DFT results

r2SCAN+rVV10 gives the reaction Ge-Se + NH3 → Ge-NH2 + H-Se of one molecule with one Ge-Se bond in amorphous GeSe (at one 2.43 Å bond picked for a low transition state, with the attacked Ge bonded to 2 Se and 2 Ge, and the leaving Se to 2 Ge at an angle of 94° to the bond, with the molecule beside it, before it reacts) (remark: a learned potential made the glass) a Ge–Se distance for the scissile bond (attacked to departing atom) of 2.44 Å, a distance between the attacked Ge and the N of the molecule of 5.09 Å, a d(N_molecule–H_transferred) of 1.02 Å and a separation between the departing selenium and the hydrogen being transferred of 4.42 Å.